Relaxed structures from a DFT study of Ru (Fm-3m); under a constant hydrostatic pressure of 8 GPa, in tension along [111]

They can include metastable forms, forms that only their symmetry keeps from distorting, and reference structures, such as a clean host or a free molecule. Many lattices were held, and may come from another functional.

The crystal (Ru), relaxed in r2SCAN with its tensile strain held at 1% and its other strains free, under a hydrostatic pressure of 8 GPa:
{"group": "R-3m", "cell": {"a": 2.651, "c": 6.571}, "sites": [["Ru", "3a", 0, 0, 0]]}

The crystal (Ru), relaxed in r2SCAN with its tensile strain held at 2.5% and its other strains free, under a hydrostatic pressure of 8 GPa:
{"group": "R-3m", "cell": {"a": 2.644, "c": 6.668}, "sites": [["Ru", "3a", 0, 0, 0]]}

The crystal (Ru), relaxed in r2SCAN with its tensile strain held at 5% and its other strains free, under a hydrostatic pressure of 8 GPa:
{"group": "R-3m", "cell": {"a": 2.633, "c": 6.831}, "sites": [["Ru", "3a", 0, 0, 0]]}

The crystal (Ru), relaxed in r2SCAN with its tensile strain held at 7.5% and its other strains free, under a hydrostatic pressure of 8 GPa:
{"group": "R-3m", "cell": {"a": 2.625, "c": 6.994}, "sites": [["Ru", "3a", 0, 0, 0]]}

The crystal (Ru), relaxed in r2SCAN with its tensile strain held at 10% and its other strains free, under a hydrostatic pressure of 8 GPa:
{"group": "R-3m", "cell": {"a": 2.617, "c": 7.156}, "sites": [["Ru", "3a", 0, 0, 0]]}

The crystal (Ru), relaxed in r2SCAN with its tensile strain held at 12.5% and its other strains free, under a hydrostatic pressure of 8 GPa:
{"group": "R-3m", "cell": {"a": 2.608, "c": 7.319}, "sites": [["Ru", "3a", 0, 0, 0]]}

The crystal (Ru), relaxed in r2SCAN with its tensile strain held at 15% and its other strains free, under a hydrostatic pressure of 8 GPa:
{"group": "R-3m", "cell": {"a": 2.599, "c": 7.481}, "sites": [["Ru", "3a", 0, 0, 0]]}

The crystal (Ru), relaxed in r2SCAN with its tensile strain held at 17.5% and its other strains free, under a hydrostatic pressure of 8 GPa:
{"group": "R-3m", "cell": {"a": 2.59, "c": 7.644}, "sites": [["Ru", "3a", 0, 0, 0]]}

The crystal (Ru), relaxed in r2SCAN with its tensile strain held at 22.5% and its other strains free, under a hydrostatic pressure of 8 GPa:
{"group": "R-3m", "cell": {"a": 2.574, "c": 7.969}, "sites": [["Ru", "3a", 0, 0, 0]]}

The crystal (Ru), relaxed in r2SCAN with its tensile strain held at 25% and its other strains free, under a hydrostatic pressure of 8 GPa:
{"group": "R-3m", "cell": {"a": 2.565, "c": 8.132}, "sites": [["Ru", "3a", 0, 0, 0]]}

The crystal (Ru), relaxed in r2SCAN with its tensile strain held at 20% and its other strains free, under a hydrostatic pressure of 8 GPa:
{"group": "R-3m", "cell": {"a": 2.582, "c": 7.807}, "sites": [["Ru", "3a", 0, 0, 0]]}

The crystal (Ru), relaxed in PBEsol with its tensile strain held at 1% and its other strains free, under a hydrostatic pressure of 8 GPa:
{"group": "R-3m", "cell": {"a": 2.64, "c": 6.545}, "sites": [["Ru", "3a", 0, 0, 0]]}

The crystal (Ru), relaxed in PBEsol with its tensile strain held at 2.5% and its other strains free, under a hydrostatic pressure of 8 GPa:
{"group": "R-3m", "cell": {"a": 2.633, "c": 6.642}, "sites": [["Ru", "3a", 0, 0, 0]]}

The crystal (Ru), relaxed in PBEsol with its tensile strain held at 5% and its other strains free, under a hydrostatic pressure of 8 GPa:
{"group": "R-3m", "cell": {"a": 2.623, "c": 6.804}, "sites": [["Ru", "3a", 0, 0, 0]]}

The crystal (Ru), relaxed in PBEsol with its tensile strain held at 7.5% and its other strains free, under a hydrostatic pressure of 8 GPa:
{"group": "R-3m", "cell": {"a": 2.614, "c": 6.966}, "sites": [["Ru", "3a", 0, 0, 0]]}

The crystal (Ru), relaxed in PBEsol with its tensile strain held at 10% and its other strains free, under a hydrostatic pressure of 8 GPa:
{"group": "R-3m", "cell": {"a": 2.606, "c": 7.128}, "sites": [["Ru", "3a", 0, 0, 0]]}

The crystal (Ru), relaxed in PBEsol with its tensile strain held at 12.5% and its other strains free, under a hydrostatic pressure of 8 GPa:
{"group": "R-3m", "cell": {"a": 2.598, "c": 7.29}, "sites": [["Ru", "3a", 0, 0, 0]]}

The crystal (Ru), relaxed in PBEsol with its tensile strain held at 15% and its other strains free, under a hydrostatic pressure of 8 GPa:
{"group": "R-3m", "cell": {"a": 2.589, "c": 7.452}, "sites": [["Ru", "3a", 0, 0, 0]]}

The crystal (Ru), relaxed in PBEsol with its tensile strain held at 17.5% and its other strains free, under a hydrostatic pressure of 8 GPa:
{"group": "R-3m", "cell": {"a": 2.581, "c": 7.614}, "sites": [["Ru", "3a", 0, 0, 0]]}

The crystal (Ru), relaxed in PBEsol with its tensile strain held at 22.5% and its other strains free, under a hydrostatic pressure of 8 GPa:
{"group": "R-3m", "cell": {"a": 2.565, "c": 7.938}, "sites": [["Ru", "3a", 0, 0, 0]]}

The crystal (Ru), relaxed in PBEsol with its tensile strain held at 25% and its other strains free, under a hydrostatic pressure of 8 GPa:
{"group": "R-3m", "cell": {"a": 2.556, "c": 8.1}, "sites": [["Ru", "3a", 0, 0, 0]]}

The crystal (Ru), relaxed in PBEsol with its tensile strain held at 20% and its other strains free, under a hydrostatic pressure of 8 GPa:
{"group": "R-3m", "cell": {"a": 2.573, "c": 7.776}, "sites": [["Ru", "3a", 0, 0, 0]]}

The crystal (Ru), relaxed in RPBE with its tensile strain held at 1% and its other strains free, under a hydrostatic pressure of 8 GPa:
{"group": "R-3m", "cell": {"a": 2.679, "c": 6.641}, "sites": [["Ru", "3a", 0, 0, 0]]}

The crystal (Ru), relaxed in RPBE with its tensile strain held at 2.5% and its other strains free, under a hydrostatic pressure of 8 GPa:
{"group": "R-3m", "cell": {"a": 2.672, "c": 6.739}, "sites": [["Ru", "3a", 0, 0, 0]]}

The crystal (Ru), relaxed in RPBE with its tensile strain held at 5% and its other strains free, under a hydrostatic pressure of 8 GPa:
{"group": "R-3m", "cell": {"a": 2.663, "c": 6.904}, "sites": [["Ru", "3a", 0, 0, 0]]}

The crystal (Ru), relaxed in RPBE with its tensile strain held at 7.5% and its other strains free, under a hydrostatic pressure of 8 GPa:
{"group": "R-3m", "cell": {"a": 2.654, "c": 7.068}, "sites": [["Ru", "3a", 0, 0, 0]]}

The crystal (Ru), relaxed in RPBE with its tensile strain held at 10% and its other strains free, under a hydrostatic pressure of 8 GPa:
{"group": "R-3m", "cell": {"a": 2.645, "c": 7.232}, "sites": [["Ru", "3a", 0, 0, 0]]}

The crystal (Ru), relaxed in RPBE with its tensile strain held at 12.5% and its other strains free, under a hydrostatic pressure of 8 GPa:
{"group": "R-3m", "cell": {"a": 2.637, "c": 7.397}, "sites": [["Ru", "3a", 0, 0, 0]]}

The crystal (Ru), relaxed in RPBE with its tensile strain held at 15% and its other strains free, under a hydrostatic pressure of 8 GPa:
{"group": "R-3m", "cell": {"a": 2.629, "c": 7.561}, "sites": [["Ru", "3a", 0, 0, 0]]}

The crystal (Ru), relaxed in RPBE with its tensile strain held at 17.5% and its other strains free, under a hydrostatic pressure of 8 GPa:
{"group": "R-3m", "cell": {"a": 2.62, "c": 7.725}, "sites": [["Ru", "3a", 0, 0, 0]]}

The crystal (Ru), relaxed in RPBE with its tensile strain held at 22.5% and its other strains free, under a hydrostatic pressure of 8 GPa:
{"group": "R-3m", "cell": {"a": 2.604, "c": 8.054}, "sites": [["Ru", "3a", 0, 0, 0]]}

The crystal (Ru), relaxed in RPBE with its tensile strain held at 25% and its other strains free, under a hydrostatic pressure of 8 GPa:
{"group": "R-3m", "cell": {"a": 2.595, "c": 8.219}, "sites": [["Ru", "3a", 0, 0, 0]]}

The crystal (Ru), relaxed in RPBE with its tensile strain held at 20% and its other strains free, under a hydrostatic pressure of 8 GPa:
{"group": "R-3m", "cell": {"a": 2.612, "c": 7.89}, "sites": [["Ru", "3a", 0, 0, 0]]}
